Calculated properties

crystal & symmetry & theory & result \\
\hline
In6Sn5 & I4/mmm & r2SCAN & spin polarisation of the current, negative for the minority spin 0.00 %; lowest plasma frequency of any direction 7.05 eV; highest plasma frequency of any direction 9.31 eV; resistivity times mean free path 9.0 10⁻¹⁶ Ω m²; resistivity times mean free path, along the best axis 7.8 10⁻¹⁶ Ω m²; resistivity times mean free path, along the worst axis 13.2 10⁻¹⁶ Ω m² \\
O13P2W3 & P-1 & r2SCAN+rVV10 & spin polarisation of the current, negative for the minority spin 58 %; root-mean-square Fermi velocity 5.43 10⁵ m/s; lowest plasma frequency of any direction 0.48 eV; resistivity times mean free path 37.9 10⁻¹⁶ Ω m²; resistivity times mean free path, along the best axis 20.5 10⁻¹⁶ Ω m²; highest plasma frequency 3.74 eV \\
SbTe4Y & P4/nmm & r2SCAN & spin polarisation of the current, negative for the minority spin 0.00 %; lowest plasma frequency of any direction 0.60 eV; highest plasma frequency of any direction 8.31 eV; resistivity times mean free path 15.2 10⁻¹⁶ Ω m²; resistivity times mean free path, along the best axis 10.2 10⁻¹⁶ Ω m²; root-mean-square Fermi velocity 13.99 10⁵ m/s \\
Ca2Ta2O6F & Fd-3m & r2SCAN & spin polarisation of the current, negative for the minority spin 38 %; lowest plasma frequency of any direction 0.50 eV; highest plasma frequency of any direction 0.50 eV; resistivity times mean free path 219.3 10⁻¹⁶ Ω m²; resistivity times mean free path, along the best axis 219.3 10⁻¹⁶ Ω m²; resistivity times mean free path, along the worst axis 219.3 10⁻¹⁶ Ω m² \\
Re4Al7Ge & P4mm & r2SCAN & spin polarisation of the current, negative for the minority spin -17 %; lowest plasma frequency of any direction 3.00 eV; highest plasma frequency of any direction 3.09 eV; resistivity times mean free path 18.1 10⁻¹⁶ Ω m²; resistivity times mean free path, along the best axis 18.0 10⁻¹⁶ Ω m²; resistivity times mean free path, along the worst axis 18.4 10⁻¹⁶ Ω m² \\
Cu2Ti & P6/mmm & r2SCAN & spin polarisation of the current, negative for the minority spin 0.00 %; lowest plasma frequency of any direction 4.59 eV; highest plasma frequency of any direction 6.22 eV; resistivity times mean free path 8.7 10⁻¹⁶ Ω m²; resistivity times mean free path, along the best axis 6.3 10⁻¹⁶ Ω m²; resistivity times mean free path, along the worst axis 10.9 10⁻¹⁶ Ω m² \\
PSSc2 & P4/mmm & r2SCAN & spin polarisation of the current, negative for the minority spin 0.00 %; lowest plasma frequency of any direction 4.89 eV; highest plasma frequency of any direction 5.14 eV; resistivity times mean free path 14.4 10⁻¹⁶ Ω m²; resistivity times mean free path, along the best axis 14.2 10⁻¹⁶ Ω m²; resistivity times mean free path, along the worst axis 14.6 10⁻¹⁶ Ω m² \\
Sc3SeS3 & Cm & r2SCAN & spin polarisation of the current, negative for the minority spin 0.00 %; lowest plasma frequency of any direction 2.57 eV; highest plasma frequency of any direction 3.67 eV; resistivity times mean free path 26.8 10⁻¹⁶ Ω m²; resistivity times mean free path, along the best axis 18.6 10⁻¹⁶ Ω m²; resistivity times mean free path, along the worst axis 37.3 10⁻¹⁶ Ω m² \\